Within HSE06 hybrid DFT, Ga on Si's site in alpha-quartz SiO2 [P3221] (in its lowest form at each charge) (remark: not checked against measurements) is found to have a change in formation energy at a hydrostatic volume change of -1.5% (charge -1, Fermi level at the valence band top) of 30 meV, a change in formation energy at a hydrostatic volume change of +1.5% (charge -1, Fermi level at the valence band top) of -31 meV, a change in formation energy at -2% biaxial strain in the (001) plane (charge -1, Fermi level at the valence band top) of 87 meV, a change in formation energy at +2% biaxial strain in the (001) plane (charge -1, Fermi level at the valence band top) of -97 meV, a change in formation energy at -1% strain under uniaxial stress along [100] in the most favourable orientation (charge -1, Fermi level at the valence band top) of 3 meV and a change in formation energy at +1% strain under uniaxial stress along [100] in the most favourable orientation (charge -1, Fermi level at the valence band top) of -43 meV.